Computed values

According to perturbation theory (r2SCAN), chalcopyrite BeSnAs2 (I-42d) (temperature: 600, bands: hse06, carriers: electrons, doping: 19) has an ε∞ (AMSET input) of 11.4.
At the perturbation theory (r2SCAN) level, beta-platinum diiodide shows an ε∞ (AMSET input) of 7.4.
At the perturbation theory (r2SCAN) level, monoclinic Sn4PbZnNa2 (Cc) shows an ε∞ (AMSET input) of 25.2.
According to perturbation theory (r2SCAN), pyrite-type CdS2 (Pa-3) (temperature: 900, bands: hse06, carriers: electrons, doping: 19) has an ε∞ (AMSET input) of 6.7.
According to perturbation theory (r2SCAN), ilmenite-type VCuO3 (R-3) has an ε∞ (AMSET input) of 17.6.
According to perturbation theory (r2SCAN), AgInTe2 (Pna21) (temperature: 900, bands: hse06, carriers: holes, doping: 19) has an ε∞ (AMSET input) of 9.1.
At the perturbation theory (r2SCAN) level, CsSn3BiSb2 (Pnma) (temperature: 900, bands: hse06, carriers: electrons, doping: 19) shows an ε∞ (AMSET input) of 13.1.
According to perturbation theory (r2SCAN), triclinic Cd2Te3O8 (P1) has an ε∞ (AMSET input) of 3.7.
According to perturbation theory (r2SCAN), orthorhombic WK3N3 (Cmcm) (temperature: 600, bands: hse06, carriers: holes, doping: 19) has an ε∞ (AMSET input) of 4.2.
According to perturbation theory (r2SCAN), BiO2 (C2/c) has an ε∞ (AMSET input) of 6.3.
At the perturbation theory (r2SCAN) level, rhombohedral germanium monoselenide (R3m) (temperature: 300, bands: hse06, carriers: holes, doping: 19) shows an ε∞ (AMSET input) of 24.9.
According to perturbation theory (r2SCAN), rhombohedral PbCdBaP2 (R-3m) (temperature: 600, bands: hse06, carriers: holes, doping: 19) has an ε∞ (AMSET input) of 12.1.
According to perturbation theory (r2SCAN+U), Ba2SrNi3O9 (R-3c) (temperature: 600, bands: hse06, carriers: electrons, doping: 19) has an ε∞ (AMSET input) of 8.4.
According to perturbation theory (r2SCAN), tetragonal GaCuSi2As4 (I-42m) (temperature: 600, bands: hse06, carriers: holes, doping: 19) has an ε∞ (AMSET input) of 14.6.
At the perturbation theory (r2SCAN) level, Heusler TiRu2Si shows an ε∞ (AMSET input) of 25.7.
At the perturbation theory (r2SCAN) level, monoclinic ordered AgGaTe1.5Se0.5 (C2) shows an ε∞ (AMSET input) of 9.4.
According to perturbation theory (r2SCAN), Ag2CdSnTe4 (I-4) (temperature: 300, bands: hse06, carriers: holes, doping: 19) has an ε∞ (AMSET input) of 11.3.
According to perturbation theory (r2SCAN), tetragonal AuAg2Ge2Si3P6 (I-42m) (temperature: 900, bands: hse06, carriers: holes, doping: 19) has an ε∞ (AMSET input) of 17.5.
According to perturbation theory (r2SCAN), wurtzite gallium(III) phosphide (P63mc) (temperature: 300, bands: hse06, carriers: holes, doping: 19) has an ε∞ (AMSET input) of 9.2.
At the perturbation theory (r2SCAN) level, tetragonal Al2Ga2Au3CuTe8 (P-4) shows an ε∞ (AMSET input) of 12.2.
At the perturbation theory (r2SCAN) level, rhombohedral LaLi6As3 (R-3m) (temperature: 900, bands: hse06, carriers: electrons, doping: 19) shows an ε∞ (AMSET input) of 9.7.
According to perturbation theory (r2SCAN), tetragonal CdSb2 (I4122) (temperature: 600, bands: hse06, carriers: holes, doping: 19) has an ε∞ (AMSET input) of 18.6.
According to perturbation theory (r2SCAN), tetragonal TiHgCu2Se4 (I-42m) (temperature: 600, bands: hse06, carriers: holes, doping: 19) has an ε∞ (AMSET input) of 12.8.
According to perturbation theory (r2SCAN), Ba3CeSe7 (Imm2) has an ε∞ (AMSET input) of 7.2.
According to perturbation theory (r2SCAN), TlCuHfS3 (Cmcm) (temperature: 900, bands: hse06, carriers: holes, doping: 19) has an ε∞ (AMSET input) of 8.7.
According to perturbation theory (r2SCAN), rhombohedral ordered KNaSnSbI0.5Br0.5 (R3m) (temperature: 600, bands: hse06, carriers: electrons, doping: 19) has an ε∞ (AMSET input) of 7.2.
At the perturbation theory (r2SCAN) level, orthorhombic NbTlSe3 (P212121) (temperature: 600, bands: hse06, carriers: electrons, doping: 19) shows an ε∞ (AMSET input) of 14.6.
According to perturbation theory (r2SCAN), trigonal GeSbTe (P3m1) (temperature: 300, bands: hse06, carriers: electrons, doping: 19) has an ε∞ (AMSET input) of 42.2.
According to perturbation theory (r2SCAN), rhombohedral IrRhS3 (R-3) (temperature: 600, bands: hse06, carriers: electrons, doping: 19) has an ε∞ (AMSET input) of 18.4.
At the perturbation theory (r2SCAN) level, In4Se3 (Pnnm) (temperature: 600, bands: hse06, carriers: electrons, doping: 19) shows an ε∞ (AMSET input) of 13.0.
At the perturbation theory (r2SCAN) level, Sn2TeS (Pmn21) (temperature: 900, bands: hse06, carriers: holes, doping: 19) shows an ε∞ (AMSET input) of 14.3.
At the perturbation theory (r2SCAN) level, α-stannous tungstate shows an ε∞ (AMSET input) of 6.4.